First-principles data

Calculations on an O atom (bonded to 1 In, 1 Ga and 1 Zn; 2.95 Å from the defect) at interstitial H (charge -1; as H on metal; nearest metals In at 1.7 Å, Zn at 3.0 Å, Ga at 3.2 Å, Zn at 3.4 Å and Zn at 3.5 Å) in InGaZnO4 quenched into the amorphous state at 270 K ps⁻¹ with r2SCAN (remark: such values missed their lab check; a learned potential made the glass; usually not the lowest form at this charge) yield a quadrupole coupling C_Q of ¹⁷O of 3.41 MHz and a field-gradient asymmetry η of 0.83.